[r2SCAN] Pt2CuB (P-3m1): ρ × λ (directional average) = 15.60 10⁻¹⁶ Ω m², in-plane ρλ product = 18.95 10⁻¹⁶ Ω m², ρλ along the c-axis = 11.53 10⁻¹⁶ Ω m², Poisson's ratio (Hill) = 0.402, isotropic aggregate VP = 4.110 km s⁻¹, transverse elastic wave velocity in the polycrystal = 1.662 km s⁻¹